DFT results

r²SCAN+rVV10 predicts that SiPh(OMe)3 adsorbed on α-cristobalite SiO2(101) with 4.9 single silanols per nm² (coverage 0.61 per nm², intact) has a slab deformation energy of 0.31 eV, an adsorbate contribution to the deformation energy of 0.17 eV, an interaction energy of the deformed adsorbate and surface of -1.60 eV and a non-local van der Waals contribution to the adsorption energy of -0.41 eV.